crystal  system  method  remark  Seebeck coefficient (1e+18 cm⁻³ doping, 900 K) [uV/K]  Seebeck coefficient (1e+19 cm⁻³ doping, 900 K) [uV/K]  Seebeck coefficient (1e+20 cm⁻³ doping, 900 K) [uV/K]  Seebeck coefficient (1e+21 cm⁻³ doping, 900 K) [uV/K]
elpasolite Rb2KBiF6  electron transport  r2SCAN + SOC  The electrons are so heavy that they may hop rather than move in bands, which the calculation assumes  -795  -596  -397  -191